Simulation summary

Within Boltzmann equation in PET-OMat, on a structure that the potential relaxed and DFT didn't, MgNiO<sub>2</sub> (P4/mmm, No. 123) (temperature: 300, grain: 20) (remark: without scattering by spins) is found to have a lattice thermal conductivity along the b axis at 300 K from the Boltzmann transport equation with a machine-learning potential of 33.76 W/mK, a c-axis κ<sub>lat</sub> at 300 K from Boltzmann transport with a machine-learned force field of 30.64 W/mK and a mean phonon thermal conductivity κ<sub>ph</sub> at 300 K and 20 nm grain size from the Boltzmann transport equation with a machine-learned interatomic potential of 9.16 W/mK.
Cu<sub>2</sub>MnS<sub>2</sub> (C2, No. 5) (temperature: 300) was studied in Boltzmann equation in PET-OMat, on a structure that the potential relaxed and DFT didn't (remark: without scattering by spins), where its lattice thermal conductivity along the b axis at 300 K from the Boltzmann transport equation with a machine-learning potential equals 1.21 W/mK and its c-axis κ<sub>lat</sub> at 300 K from Boltzmann transport with a machine-learned force field equals 0.84 W/mK.
Within Boltzmann equation in PET-OMat, on a structure that the potential relaxed and DFT didn't, langasite-type Ba<sub>3</sub>Fe<sub>3</sub>TaSi<sub>2</sub>O<sub>14</sub> (temperature: 300) (remark: without scattering by spins) is found to have a lattice thermal conductivity along the b axis at 300 K from the Boltzmann transport equation with a machine-learning potential of 1.32 W/mK and a c-axis κ<sub>lat</sub> at 300 K from Boltzmann transport with a machine-learned force field of 2.23 W/mK.
Within Boltzmann equation in PET-MAD, on a structure that the potential relaxed and DFT didn't, AgCuO<sub>2</sub> (P2<sub>1</sub>/c, No. 14) (temperature: 300) (remark: without scattering by electrons) is found to have a lattice thermal conductivity along the b axis at 300 K from the Boltzmann transport equation with a machine-learning potential of 8.20 W/mK and a c-axis κ<sub>lat</sub> at 300 K from Boltzmann transport with a machine-learned force field of 12.62 W/mK.
CuPdO2 (I4122) (temperature: 300) was studied in Boltzmann equation in PET-OMat, on a structure that the potential relaxed and DFT didn't (remark: without scattering by spins), where its lattice thermal conductivity along the b axis at 300 K from the Boltzmann transport equation with a machine-learning potential equals 30.76 W/mK and its c-axis κ<sub>lat</sub> at 300 K from Boltzmann transport with a machine-learned force field equals 34.28 W/mK.
BeCr2O4 (Fd-3m) (temperature: 300) was studied in Boltzmann equation in PET-OMat, on a structure that the potential relaxed and DFT didn't (remark: without scattering by spins), where its lattice thermal conductivity along the b axis at 300 K from the Boltzmann transport equation with a machine-learning potential equals 29.55 W/mK and its c-axis κ<sub>lat</sub> at 300 K from Boltzmann transport with a machine-learned force field equals 29.55 W/mK.
Within Boltzmann equation in PET-OMat, on a structure that the potential relaxed and DFT didn't, Cs<sub>2</sub>Ni<sub>2</sub>(SeO<sub>4</sub>)<sub>3</sub> (P2<sub>1</sub>3, No. 198) (temperature: 300) (remark: without scattering by spins) is found to have a lattice thermal conductivity along the b axis at 300 K from the Boltzmann transport equation with a machine-learning potential of 0.77 W/mK and a c-axis κ<sub>lat</sub> at 300 K from Boltzmann transport with a machine-learned force field of 0.77 W/mK.